## monoclinic HfO2 (P21/c), In on Hf's site next to In on Hf's site, charge -1, spin 1/2, about C1 symmetry, nucleus: O with 2 Hf at 2.01 to 2.13 Å and 1 In at 2.11 Å, 2.78 Å from the atom with the most spin
HSE06 hybrid DFT results
remark: this charge is never the stable one
isotropic ¹⁷O HFCC: -9.67 MHz
A_dip(¹⁷O) (A∥ = A_iso + 2A_dip): -7.47 MHz
oxygen-17 quadrupole coupling constant (QCC): -2.37 MHz
EFG asymmetry (Vxx − Vyy)/Vzz: 0.79
local spin population from Voronoi analysis: 0.041 electrons
PAW-sphere s spin population of the atom: 0.002 electrons